DFT results

When adsorbed atomic Se on the (111) surface of Cu (Fm-3m) (unreconstructed, with the A step (close-packed, with a square microfacet), on the vicinal (557) surface with terraces 12.4 Å wide, one Se per 7.6 Å of step) is calculated with DFT-PBEsol (remark: not checked against measurements), the energetic preference for the best step site over the best terrace site (positive for accumulation at steps) is 0.54 eV, the change in step energy per unit length on moving Se from the terrace to the step is -72 meV/Å, the log₁₀(θ_step/θ_terrace) for the most favorable step and terrace sites in the dilute Boltzmann limit at 25 °C is 9.2, the log₁₀(θ_step/θ_terrace) for the most favorable step and terrace sites in the dilute Boltzmann limit at 200 °C is 5.8 and the log₁₀(θ_step/θ_terrace) for the most favorable step and terrace sites in the dilute Boltzmann limit at 400 °C is 4.1.
We ran r2SCAN+rVV10 on rescaled PBEsol geometries on a foreign Au atom on the (0001) crystal face of Ru (P63/mmc, #194) (unreconstructed, B-type step (close-packed, triangular microfacet) on the vicinal (01-19) surface, mean terrace width 10.5 Å, alternating A and B steps, one Au per 8.1 Å of step edge) (remark: not checked against measurements) and found that its energetic preference for the best step site over the best terrace site (positive for accumulation at steps) is 0.15 eV, its change in step energy per unit length on moving Au from the terrace to the step is -18 meV/Å, its log₁₀(θ_step/θ_terrace) for the most favorable step and terrace sites in the dilute Boltzmann limit at 25 °C is 2.5, its log₁₀(θ_step/θ_terrace) for the most favorable step and terrace sites in the dilute Boltzmann limit at 200 °C is 1.6 and its log₁₀(θ_step/θ_terrace) for the most favorable step and terrace sites in the dilute Boltzmann limit at 400 °C is 1.1.
We ran r2SCAN+rVV10 on rescaled PBEsol geometries on the solute Mn on the (110) surface of Mo (Im-3m) (unreconstructed, with the step along [1-11], on the vicinal (5 4 -1) surface with terraces 11.5 Å wide, one Mn per 8.1 Å of step) (remark: not checked against measurements; a single point with large forces left, so relaxing it would change the energy; relaxed with another moment than this method's) and found that its energetic preference for the best step site over the best terrace site (positive for accumulation at steps) is 0.20 eV, its change in step energy per unit length on moving Mn from the terrace to the step is -25 meV/Å, its log₁₀(θ_step/θ_terrace) for the most favorable step and terrace sites in the dilute Boltzmann limit at 25 °C is 3.4, its log₁₀(θ_step/θ_terrace) for the most favorable step and terrace sites in the dilute Boltzmann limit at 200 °C is 2.1 and its log₁₀(θ_step/θ_terrace) for the most favorable step and terrace sites in the dilute Boltzmann limit at 400 °C is 1.5.
We ran RPBE on rescaled PBEsol geometries on a foreign Cd atom on the (100) crystal face of Ni (Fm-3m, #225) (Cd line density of one atom per 7.3 Å of ledge, unreconstructed vicinal (9 -1 1) face with ledges along [011] and terraces 11.0 Å across) (remark: not checked against measurements) and found that its energetic preference for the best step site over the best terrace site (positive for accumulation at steps) is 0.15 eV, its change in step energy per unit length on moving Cd from the terrace to the step is -20 meV/Å, its log₁₀(θ_step/θ_terrace) for the most favorable step and terrace sites in the dilute Boltzmann limit at 25 °C is 2.6, its log₁₀(θ_step/θ_terrace) for the most favorable step and terrace sites in the dilute Boltzmann limit at 200 °C is 1.6 and its log₁₀(θ_step/θ_terrace) for the most favorable step and terrace sites in the dilute Boltzmann limit at 400 °C is 1.1.